{"compound": "Sr₃VPO₈", "space_group": "R3m", "method": "HISS", "Debye temperature from elastic constants [K]": 429.0}
{"compound": "ZnLa2", "space_group": "C2/c", "method": "DFT-PBEsol", "volume [Å3/atom]": 27.5}
{"compound": "Ti2Cr", "space_group": "Cmcm", "system": "+1.2% uniaxial strain along [010]", "method": "DFT-r2SCAN", "remark": "without LO-TO splitting", "highest Γ-point phonon frequency [cm-1]": 277}
{"compound": "Cd₃SnTe₄", "space_group": "I-42m", "method": "DFT-PBEsol", "remark": "doubtful: the cell is unstable against strain in DFT", "single-crystal elastic constant C11 [GPa]": 43.15, "single-crystal elastic constant C12 [GPa]": 34.05, "single-crystal elastic constant C13 [GPa]": 33.51, "single-crystal elastic constant C33 [GPa]": 43.92, "single-crystal elastic constant C44 [GPa]": -7.82}
{"compound": "GaPOS3", "space_group": "P1", "method": "r2SCAN+rVV10", "remark": "doubtful", "hole eff. mass (directional harmonic avg.) [m₀]": 1.204}
{"compound": "SrPbFeTaO₆", "space_group": "F-43m", "method": "OFR2", "remark": "not the ground state", "largest atomic spin magnetic moment [μB]": 4.018}
{"compound": "Na2PbSnCl6", "space_group": "R3", "system": "-3% uniaxial strain along [0001], other dimensions held", "method": "DFT-r2SCAN", "mean nearest-neighbour (NN) spacing [Å]": 2.725, "minimum distance from Cl to its nearest neighbors [Å]": 2.710, "longest Cl bond length in the first coordination shell [Å]": 3.019}
{"compound": "CdNbPt2", "space_group": "P4/mmm", "method": "vdW-DF-C09", "volume [Å3/atom]": 16.4}
{"compound": "Ni₃S", "space_group": "Cmcm", "system": "+4.5% equibiaxial strain in (001)", "method": "DFT-PBEsol", "D(E) averaged from about 0.2 eV below to about 0.2 eV above E_F [states/eV per atom]": 1.216, "ΔE vs. the undeformed cell [meV atom⁻¹]": 28.71, "average in-plane normal stress (+ tensile, − compressive) [GPa]": 8.851}
{"compound": "Rh5Zn", "space_group": "P4/mmm", "method": "DFT-HSE06", "volume [Å3/atom]": 13.5}
{"compound": "Hf2Si", "space_group": "I4/mcm", "system": "+1% uniaxial strain along [110]", "method": "PET-MAD-S 1.6 (machine-learned potential)", "ΔE vs. the undeformed cell [meV atom⁻¹]": 1.099, "σ (uniaxial, tension positive) [GPa]": 1.948}
{"compound": "PbB₂ZrO₆", "space_group": "R-3", "method": "DFT-PBEsol", "direction-averaged optical dielectric constant": 4.320, "directionally averaged long-wavelength refractive index": 2.078, "birefringence (n_e − n_o)": -0.115}